First-principles data

With r²SCAN+rVV10//rev-vdW-DF2, we obtain for CH$_3$C(CH$_3$)NCCH$_2$* dissociation to CH$_3$CCH$_3$* and CH$_2$CN* on the mixed Ni/Si termination of NiSi(010) (b < a < c setting) (remark: the same calculation in rev-vdW-DF2 missed its lab check) a barrier height from the adsorbed reactant to the transition state of 1.30 eV.
Calculations on the reaction N2H4* → 2 NH2* on Mo(321) precovered with 9.0 CO per nm² (1.11 nm² cell) with optB88-vdW//rev-vdW-DF2 (remark: the same calculation in rev-vdW-DF2 missed its lab check on clean surfaces' barriers; the layer rearranges into a lower form than its reference; the layer has a lower arrangement that the search missed; counts from the reactant's rearranged layer; the search may have missed a lower arrangement of the layer) yield a barrier height from the adsorbed reactant to the transition state of 0.39 eV.
With rev-vdW-DF2, we obtain for the reaction Hf(N(CH3)2)2CpN* → Hf(N(CH3)2)2(Cp)* + N* on Hf/N-terminated HfN(100) (remark: this method missed its lab check; only an estimate, as no saddle converged) a barrier height from the adsorbed reactant to the transition state of 2.26 eV.
Calculations on the reaction Rh(acac)(cod)* → Rh(cod)* + acac* on Rh(111) precovered with 15.9 Zn per nm² (1.57 nm² cell, acac: acetylacetonate, cod: 1,5-cyclooctadiene) with rev-vdW-DF2 (remark: this method missed its lab check on clean surfaces' barriers) yield a barrier height from the adsorbed reactant to the transition state of 0.29 eV and a transition-state energy relative to the gas-phase reactant of -0.54 eV.
With RPBE//rev-vdW-DF2, we obtain for the elementary step Ni(CH$_2$CHCH$_2$)$_2$(ads) → Ni(CH$_2$CHCH$_2$)(CH$_2$CHCH)(ads) + H(ads) on CH$_2$CHCH$_2$-precovered (2.9 nm⁻²) δ-Ni$_2$Si(100) with Ni termination, indexed in the b < a < c setting (1.05 nm² cell) (remark: the layer rearranges into a higher form than its reference, and a lower one may exist; the reactant is unbound in this method, so this means little) a barrier height from the adsorbed reactant to the transition state of 1.04 eV.
With rev-vdW-DF2, we obtain for the elementary step CNH$_2$* + * → CNH* + H* on Pt(111) (remark: this method missed its lab check) a barrier height from the adsorbed reactant to the transition state of 1.43 eV.
Calculations on the AlCl₃* → AlCl₂* + Cl* step on a θ-CuAl₂(101) slab with mixed Al/Cu termination with optB88-vdW//rev-vdW-DF2 (remark: the same calculation in rev-vdW-DF2 missed its lab check) yield a barrier height from the adsorbed reactant to the transition state of 0.06 eV and a transition-state energy relative to the gas-phase reactant of -1.55 eV.
With r²SCAN+rVV10//rev-vdW-DF2, we obtain for the dissociation SiH$_2$Cl$_2$* → SiHCl$_2$* + H* on the mixed Ru/Si-terminated RuSi(110) surface (CsCl structure) precovered with 3.1 PF$_3$ per nm² (0.97 nm² cell) (remark: the same calculation in rev-vdW-DF2 missed its lab check on clean surfaces' barriers; it may split as it lands) a barrier height from the adsorbed reactant to the transition state of 0.23 eV.
With r²SCAN+rVV10//rev-vdW-DF2, we obtain for the reaction Ta(NH3)Cp(CO)3* → Ta(NH3)Cp(CO)2* + CO* on N-terminated ε-TaN(10-11) (remark: the same calculation in rev-vdW-DF2 missed its lab check; the barrier may be too low, as DFT didn't follow the whole path) a barrier height from the adsorbed reactant to the transition state of 0.52 eV.
With rev-vdW-DF2, we obtain for the reaction Ir(C2H4)2(acac)* → Ir(CH3C(O)CC(CH3)O)(C2H4)2* + H* on Ir(211) precovered with 7.7 O per nm² (1.82 nm² cell, acac: acetylacetonate) (remark: this method missed its lab check on clean surfaces' barriers) a barrier height from the adsorbed reactant to the transition state of 1.59 eV, a transition-state energy relative to the gas-phase reactant of -0.58 eV and a transition-state destabilisation relative to the clean surface, both energies referenced to the gas (positive = less stable) of 1.79 eV.
With rev-vdW-DF2, we obtain for the reaction NiCp(NO)* → Ni(cyclo[CCHCHCHCH])(NO)* + H* on Si-terminated NiSi2(111) precovered with 2.6 N(CH3)2 per nm² (1.15 nm² cell) (remark: this method missed its lab check on clean surfaces' barriers; the barrier may be too low, as DFT didn't follow the whole path) a barrier height from the adsorbed reactant to the transition state of 1.38 eV and a transition-state energy relative to the gas-phase reactant of 0.15 eV.
Calculations on the elementary step Co(CO)$_3$(NO)* → Co(CO)$_2$(NO)* + CO* over the Si termination of CoSi$_2$(111) in the presence of preadsorbed iodine (5.4 atoms/nm²) (1.12 nm² cell) with RPBE//rev-vdW-DF2 (remark: DFT didn't follow the whole path; the reactant is unbound in this method, so this means little) yield a barrier height from the adsorbed reactant to the transition state of 2.19 eV.
With optB88-vdW//rev-vdW-DF2, we obtain for the reaction Ru(EtCp)(dmpd)* → Ru(cyclo[C(CH2CH3)CCHCHCH])(dmpd)* + H* on Ru(10-15) precovered with 11.8 H per nm² (1.69 nm² cell, dmpd: 2,4-dimethylpentadienyl) (remark: the same calculation in rev-vdW-DF2 missed its lab check on clean surfaces' barriers; the barrier may be far too high, as the path may not begin at the reactant's lowest pose) a barrier height from the adsorbed reactant to the transition state of 1.27 eV and a transition-state energy relative to the gas-phase reactant of -1.49 eV.
Calculations on the dissociation of adsorbed WO$_2$Cl$_2$ into adsorbed WOCl$_2$ and O on W-covered, Si-terminated tetragonal WSi$_2$(112) (18.5 W nm⁻²) (1.24 nm² cell) with optB88-vdW//rev-vdW-DF2 (remark: the same calculation in rev-vdW-DF2 missed its lab check on clean surfaces' barriers; the surface itself rearranges; an adsorbed state may be short-lived; it may split as it lands; the barrier may be too high, as the path starts above the reactants' lowest state; the layer is metastable; only an estimate, as no saddle converged; further bonds break past the saddle) yield a barrier height from the adsorbed reactant to the transition state of 1.24 eV.
With rev-vdW-DF2, we obtain for the reaction Co(CO)4* → Co(CO)3* + CO* on Co/Si-terminated CoSi(100) precovered with 20.5 Co per nm² (1.17 nm² cell) (remark: this method missed its lab check on clean surfaces' barriers; an adsorbed state may be short-lived; it may split as it lands) a barrier height from the adsorbed reactant to the transition state of 0.03 eV.
With optB88-vdW//rev-vdW-DF2, we obtain for PH$_2$* → PH* + H* on the Mo/Si-terminated (110) surface of tetragonal MoSi$_2$ (remark: the same calculation in rev-vdW-DF2 missed its lab check; the saddle is mainly another motion than the bond's breaking) a barrier height from the adsorbed reactant to the transition state of 0.60 eV.
Calculations on the reaction SiH3CH3* → CH3* + SiH3* on Si-terminated MnP-type RhSi(011) (axes b < a < c) precovered with 10.1 F per nm² (1.58 nm² cell) with rev-vdW-DF2 (remark: this method missed its lab check on clean surfaces' barriers; the surface itself rearranges; the layer rearranges into a lower form than its reference; the layer has a lower arrangement that the search missed; the saddle has no imaginary mode on a rigid slab; counts from the reactant's rearranged layer; the top may be too high, as its layer is in a higher form than the reactant's; may include a further rebuilding of the surface) yield a barrier height from the adsorbed reactant to the transition state of 1.73 eV.
Calculations on the reaction SiF3N(CH3)2* → N(CH3)2* + SiF3* on Si/Ti-terminated C54-TiSi2(131) (axes a < b < c) with optB88-vdW//rev-vdW-DF2 (remark: the same calculation in rev-vdW-DF2 missed its lab check; DFT didn't follow the whole path) yield a barrier height from the adsorbed reactant to the transition state of 0.26 eV and a transition-state energy relative to the gas-phase reactant of -0.94 eV.
Calculations on the elementary step CCHCC* → CCHC* + C* on the Si-terminated HfSi(210) slab (lattice axes b < c < a) with RPBE//rev-vdW-DF2 yield a barrier height from the adsorbed reactant to the transition state of 1.30 eV.
Calculations on the reaction CO* → C* + O* on Si-terminated Mo3Si(110) precovered with 3.0 CO per nm² (1.35 nm² cell) with r²SCAN+rVV10//rev-vdW-DF2 (remark: the same calculation in rev-vdW-DF2 missed its lab check on clean surfaces' barriers) yield a barrier height from the adsorbed reactant to the transition state of 1.92 eV, a transition-state energy relative to the separately adsorbed products of 1.40 eV and a transition-state destabilisation relative to the clean surface, both energies referenced to the gas (positive = less stable) of -0.15 eV.
With RPBE//rev-vdW-DF2, we obtain for the dissociation of adsorbed Si$_3$H$_8$ into adsorbed SiH$_3$SiH$_2$SiH$_2$ and H on the Cl-covered, Si-terminated TaSi$_2$(10$\bar{1}$2) surface (9.2 Cl nm⁻²) (1.53 nm² cell) (remark: the surface itself rearranges; an adsorbed state may be short-lived; it may split as it lands; the layer has a lower arrangement that the search missed; the layer rearranges into a higher form than its reference, and a lower one may exist; may include a further rebuilding of the surface; the layer is metastable; getting through the layer probably has a higher barrier; the reactant is unbound in this method, so this means little; the top lies below the separated reactants or products) a barrier height from the adsorbed reactant to the transition state of 1.96 eV.
With r²SCAN+rVV10//rev-vdW-DF2, we obtain for the reaction CH2CHCH* → C2H2* + CH2* on Al-terminated NiAl(100) (remark: the same calculation in rev-vdW-DF2 missed its lab check) a barrier height from the adsorbed reactant to the transition state of 1.20 eV.
With RPBE//rev-vdW-DF2, we obtain for the reaction Ru(chd)(CO)3* → Ru(CO)3* + chd* on Al-terminated RuAl(100) precovered with 14.9 Al per nm² (1.61 nm² cell, chd: 1,3-cyclohexadiene) (remark: the surface itself rearranges; the layer is metastable; DFT didn't follow the whole path; the reactant is unbound in this method, so this means little) a barrier height from the adsorbed reactant to the transition state of 1.25 eV.
Calculations on I elimination from adsorbed SiH$_2$I to adsorbed SiH$_2$ on Si-terminated ZrSi$_2$(021) (lattice axes c < a < b) with r²SCAN+rVV10//rev-vdW-DF2 (remark: the same calculation in rev-vdW-DF2 missed its lab check; a pose with a barely broken bond is lower) yield a barrier height from the adsorbed reactant to the transition state of 0.24 eV.
With r²SCAN+rVV10//rev-vdW-DF2, we obtain for the Al(C$_2$H$_5$)$_3$* → Al(C$_2$H$_5$)$_2$* + C$_2$H$_5$* step on a mixed Al/Ir-terminated IrAl(110) slab carrying 6.8 co-adsorbed Cl per nm² (1.02 nm² cell) (remark: the same calculation in rev-vdW-DF2 missed its lab check on clean surfaces' barriers; an adsorbed state may be short-lived; it may split as it lands; the saddle is mainly another motion than the bond's breaking) a barrier height from the adsorbed reactant to the transition state of 0.39 eV.
Calculations on MoI$_3$* → MoI$_2$* + I* on the Si-terminated Mo$_5$Si$_3$(110) surface with r²SCAN+rVV10//rev-vdW-DF2 (remark: the same calculation in rev-vdW-DF2 missed its lab check; close to its periodic image, so may depend on the cell's size; the barrier may be too low, as DFT didn't follow the whole path) yield a barrier height from the adsorbed reactant to the transition state of 0.30 eV.
With optB88-vdW//rev-vdW-DF2, we obtain for the reaction Mo(NH2)(PF3)3* → Mo(NH2)(PF3)2* + PF3* on Mo/N-terminated β-Mo2N(001) (remark: the same calculation in rev-vdW-DF2 missed its lab check; further bonds break past the saddle) a barrier height from the adsorbed reactant to the transition state of 0.94 eV.